First-principles data

[r2SCAN] SnRbPO4 [P2_1/m]: electrons per atom (filled shells, Rb 4p) = 6.0, band centre from the valence band top (filled shells, Rb 4p) = -9.15 eV, electrons per atom (filled shells, Sn 5s) = 1.6, band centre from the valence band top (filled shells, Sn 5s) = -3.49 eV, electrons per atom (filled shells, Sn 5p) = 1.2, band centre from the valence band top (filled shells, Sn 5p) = -2.75 eV
[r2SCAN] ZnPd3La2P4 [P-4m2]: electrons per atom (filled shells, La 5d) = 2.2, band centre from the Fermi level (filled shells, La 5d) = -3.47 eV, electrons per atom (filled shells, La 4f) = 0.2, band centre from the Fermi level (filled shells, La 4f) = -2.14 eV, electrons per atom (filled shells, Pd 4d) = 9.1, band centre from the Fermi level (filled shells, Pd 4d) = -4.13 eV
[r²SCAN+U] GaCrGeO6 [P42nm]: electrons per atom (filled shells, Ga 4s) = 0.5, band centre from the Fermi level (filled shells, Ga 4s) = -6.51 eV, electrons per atom (filled shells, Ga 4p) = 0.7, band centre from the Fermi level (filled shells, Ga 4p) = -4.56 eV, electrons per atom (filled shells, Cr 3d) = 3.9, band centre from the Fermi level (filled shells, Cr 3d) = -3.85 eV
[r2SCAN] NiMgCa [Pnma]: electrons per atom (filled shells, Ni 3d) = 9.2, band centre from the Fermi level (filled shells, Ni 3d) = -1.31 eV
[r²SCAN+rVV10] C24H24N2O2 [P-1]: electrons per atom (filled shells, N 2p) = 3.8, band centre from the valence band top (filled shells, N 2p) = -5.03 eV
[r2SCAN] TiCaN2 [P4/nmm]: electrons per atom (filled shells, Ti 3d) = 2.3, band centre from the valence band top (filled shells, Ti 3d) = -2.89 eV, electrons per atom (filled shells, N 2p) = 4.4, band centre from the valence band top (filled shells, N 2p) = -2.25 eV
[r²SCAN+rVV10] K2HfTeSe2 [Cmcm]: electrons per atom (filled shells, K 3p) = 6.0, band centre from the valence band top (filled shells, K 3p) = -14.03 eV, electrons per atom (filled shells, Hf 5d) = 2.8, electrons per atom (filled shells, Te 5s) = 1.8, band centre from the valence band top (filled shells, Te 5s) = -9.89 eV, electrons per atom (filled shells, Te 5p) = 4.8
[r2SCAN] Mo4Zr9Si [P6_3/mmc]: electrons per atom (filled shells, Zr 4d) = 3.0, band centre from the Fermi level (filled shells, Zr 4d) = -1.59 eV, electrons per atom (filled shells, Mo 4d) = 5.3, band centre from the Fermi level (filled shells, Mo 4d) = -2.02 eV, electrons per atom (filled shells, Si 3p) = 3.2, band centre from the Fermi level (filled shells, Si 3p) = -2.81 eV
[r²SCAN+rVV10] K6InTe4Cl [P63mc]: electrons per atom (filled shells, K 3p) = 6.0, band centre from the valence band top (filled shells, K 3p) = -13.55 eV, electrons per atom (filled shells, In 5s) = 1.1, band centre from the valence band top (filled shells, In 5s) = -5.43 eV, electrons per atom (filled shells, In 5p) = 1.9, electrons per atom (filled shells, Te 5s) = 1.8
[r²SCAN+U] Mn2MgGe4O12 [C2]: electrons per atom (filled shells, O 2p) = 5.1, band centre from the valence band top (filled shells, O 2p) = -3.57 eV
[r2SCAN] Cu4TiHf2Si4 [Immm]: electrons per atom (filled shells, Si 3p) = 3.3, band centre from the Fermi level (filled shells, Si 3p) = -4.18 eV
[r2SCAN] CuSr2O2Se [P4/mmm]: electrons per atom (filled shells, Cu 3d) = 9.3, band centre from the valence band top (filled shells, Cu 3d) = -2.70 eV, electrons per atom (filled shells, O 2p) = 5.3, band centre from the valence band top (filled shells, O 2p) = -3.01 eV, electrons per atom (filled shells, Se 4p) = 5.4, band centre from the valence band top (filled shells, Se 4p) = -1.25 eV
[r2SCAN] GaIrTh [P-62m]: electrons per atom (filled shells, Th 6d) = 2.7, band centre from the Fermi level (filled shells, Th 6d) = -2.91 eV, electrons per atom (filled shells, Th 5f) = 0.6, band centre from the Fermi level (filled shells, Th 5f) = -2.00 eV, electrons per atom (filled shells, Ir 5d) = 7.9, band centre from the Fermi level (filled shells, Ir 5d) = -2.87 eV
[r2SCAN] NiPd14Sb [Amm2]: electrons per atom (filled shells, Sb 5p) = 3.1, band centre from the Fermi level (filled shells, Sb 5p) = -5.08 eV
[r2SCAN] Cr2YCsO8 [P-3m1]: electrons per atom (filled shells, O 2p) = 4.7, band centre from the valence band top (filled shells, O 2p) = -1.87 eV
[r2SCAN] In6Au2Sr [P4/mmm]: electrons per atom (filled shells, Au 5d) = 9.7, band centre from the Fermi level (filled shells, Au 5d) = -4.82 eV, electrons per atom (filled shells, In 5s) = 1.3, band centre from the Fermi level (filled shells, In 5s) = -4.91 eV, electrons per atom (filled shells, In 5p) = 1.9, band centre from the Fermi level (filled shells, In 5p) = -3.56 eV
[r2SCAN] YVO2(SeO3)2 [Aem2]: electrons per atom (filled shells, Y 4d) = 1.1, band centre from the valence band top (filled shells, Y 4d) = -3.95 eV, electrons per atom (filled shells, V 3d) = 2.9, band centre from the valence band top (filled shells, V 3d) = -3.70 eV, electrons per atom (filled shells, Se 4p) = 2.0, band centre from the valence band top (filled shells, Se 4p) = -5.40 eV
[r2SCAN] In2Pd2Ba [P4/nmm]: electrons per atom (filled shells, Ba 5p) = 5.9, band centre from the Fermi level (filled shells, Ba 5p) = -13.63 eV, electrons per atom (filled shells, Pd 4d) = 9.4, band centre from the Fermi level (filled shells, Pd 4d) = -2.89 eV, electrons per atom (filled shells, In 5s) = 1.4, band centre from the Fermi level (filled shells, In 5s) = -5.46 eV
[r²SCAN+rVV10] Al2Sr3Sb4 [C2/m]: electrons per atom (filled shells, Al 3p) = 1.9, electrons per atom (filled shells, Sb 5s) = 1.6, band centre from the Fermi level (filled shells, Sb 5s) = -9.26 eV, electrons per atom (filled shells, Sb 5p) = 4.3, band centre from the Fermi level (filled shells, Sb 5p) = -2.47 eV
[r2SCAN] Zn5Sr [Cmcm]: electrons per atom (filled shells, Zn 3d) = 10, band centre from the Fermi level (filled shells, Zn 3d) = -7.53 eV
[r2SCAN] Au4AgBa2Ge3 [P-4m2]: electrons per atom (filled shells, Ba 5p) = 6.0, band centre from the Fermi level (filled shells, Ba 5p) = -13.49 eV, electrons per atom (filled shells, Ag 4d) = 9.9, band centre from the Fermi level (filled shells, Ag 4d) = -4.71 eV, electrons per atom (filled shells, Au 5d) = 9.7, band centre from the Fermi level (filled shells, Au 5d) = -4.77 eV
[r²SCAN+rVV10] C7H4CuNS2 [I-4]: electrons per atom (filled shells, C 2p) = 2.7, band centre from the valence band top (filled shells, C 2p) = -5.83 eV, electrons per atom (filled shells, S 3p) = 4.1, band centre from the valence band top (filled shells, S 3p) = -4.13 eV
[r2SCAN] beta-TlB3O5: electrons per atom (filled shells, Tl 6s) = 1.9, band centre from the valence band top (filled shells, Tl 6s) = -2.44 eV, electrons per atom (filled shells, Tl 6p) = 0.5, band centre from the valence band top (filled shells, Tl 6p) = -2.51 eV, electrons per atom (filled shells, B 2p) = 1.1, band centre from the valence band top (filled shells, B 2p) = -5.40 eV
[r2SCAN] NiTi4Si4 [Pnma]: electrons per atom (filled shells, Ti 3d) = 3.0, band centre from the Fermi level (filled shells, Ti 3d) = -1.95 eV, electrons per atom (filled shells, Ni 3d) = 8.9, band centre from the Fermi level (filled shells, Ni 3d) = -2.84 eV, electrons per atom (filled shells, Si 3p) = 3.1, band centre from the Fermi level (filled shells, Si 3p) = -3.80 eV